Computed values

Rh6Ta7 (10-11) surface in R-3m, rhombohedral, film 4.4 angstroms in thickness by DFT-r2SCAN → density of states within about 0.2 eV of the Fermi energy 1.123 states/eV per atom
Ni6Au5PdCo2 in C2, monoclinic by EAM (force field) → VRH shear modulus G 34.96 GPa, Young's modulus (Voigt–Reuss–Hill average) 97.13 GPa, highest Γ-point phonon frequency of the simulation cell 244.0 cm⁻¹, energy of mixing ΔE_mix (reference states: CoPd3Ni3 and CoAu3Ni3, both in space group Imm2) -9.350 meV/atom, Voigt-Reuss-Hill Poisson ratio ν_VRH 0.389, longitudinal wave velocity of the polycrystalline aggregate 3.752 km/s
Pd14VMg in P4/mmm, tetragonal, Cu_Pd center (site 1 of 5), on 1 of 28 sublattice sites by DFT-r2SCAN → density of states within about 0.4 eV of the Fermi energy 1.095 states/eV per atom, degree of spin polarisation around E_F 19.13 %, maximum site-projected spin moment 1.741 μB
CuCaSrGe2Si in Fmmm, orthorhombic, Ge_i× center, 24-atom supercell by DFT-HSE06 → density of states within about 0.4 eV of the Fermi energy 0.199 states/eV per atom
ordered Sc0.5In0.5N in Pmc21, orthorhombic by PET-OMAD-S (machine-learned potential) → enthalpy of formation -0.9 eV/atom
Al2TaSr3O9 in P-3m1, trigonal by DFT-PBEsol → density of states within about 0.4 eV of the Fermi energy 0.349 states/eV per atom
Mo2Nb2S3Se5 in P3m1, trigonal, As_Se center (site 2 of 5), on 1 of 15 sublattice sites by r2SCAN+rVV10 → cell length a 3.344 Å, cell parameter along the c axis 25.29 Å, ⟨d_NN⟩ (dopant site, 3-fold coordination) 2.553 Å, ΔV_atom/V_atom -0.275 %
SnZnTi2 in I4/mmm, tetragonal by rVV10 (remark: doubtful: it includes the strain energy of another functional's geometry) → enthalpy of formation -0.2 eV/atom
Ga2PdPtZr2 (11-20) surface in P-6m2, hexagonal, film 8.9 angstroms in thickness by DFT-PBEsol → calculated electronic band gap 0.0 eV
BiAu4Pd4 in I4/mmm, tetragonal by DFT-PBEsol (remark: without LO-TO splitting) → ω_max(Γ) 156 cm⁻¹
GaIn4P4As (010) surface in Imm2, orthorhombic, film 4.1 angstroms in thickness by DFT-PBEsol → ionization energy 5.2 eV
Ga5CuTi4 (110) surface in P4/m, tetragonal, film 13.1 angstroms in thickness by r2SCAN+SOC → WF 3.6 eV